Simulation summary

1. amorphous In-Zn oxide (In:Zn = 2:1), Zn atom (neighbours O at 1.84, 1.88 and 1.92 Å; nearest metal Zn at 2.71 Å; 2.68 Å from the defect) at an O vacancy (charge +2; the missing O was bonded to 1 In and 3 Zn; nearest metals Zn at 1.8 Å, Zn at 2.0 Å, In at 2.7 Å, Zn at 2.7 Å and In at 3.3 Å): HSE06 ΔSCF on r2SCAN geometries (remark: not checked against measurements; a learned potential made the glass; without the cell's charged background, about 0.2 eV higher per unit of positive charge) core-level Zn 2p binding-energy shift (relative to its element's mean in the defect-free film) 0.48 eV